Simulation summary

Within r2SCAN+rVV10, a C atom (bonded to 3 C) of intact adsorbed Ru(EtCp)2 on bare NiSi(010), in the setting Pnma, whose b is the shortest axis (coverage 0.44 per nm²) (remark: the thin slab distorts; the surface is metastable, as it has a lower form; partly dissociated, with a bond stretched by over 18%) is found to have a d_min(C–C) of 1.37 Å, an upper end of the C–C bond-length range of 1.49 Å and a height relative to the topmost heavy atom of the surface before adsorption of 2.8 Å.